DFT results

DFT-PBEsol gives the (11-20) surface of Mo2SiAs in P-6m2 a specific surface energy of 2.39 J m⁻².
r2SCAN+rVV10 gives a (001)-oriented surface of Cs3KNa2Y2O2F10 in Immm a specific surface energy of 0.54 J m⁻².
r2SCAN+rVV10 gives a (1-10)-oriented surface of Sn4SiTe5 in P1 a specific surface energy of 0.38 J m⁻².
DFT-r2SCAN gives the (101) surface of Gd2W2O9 in P21/c a specific surface energy of 0.90 J m⁻².